Calculated properties

Task: estimate the r2SCAN meta-GGA result for SrLaGa (Pnma).
Answer: shear modulus 16.0 GPa, Young's modulus 41.0 GPa, Poisson ratio 0.28, density 4.97 g/cm³, hydrostatic bulk modulus 28.0 GPa and universal anisotropy index 1.7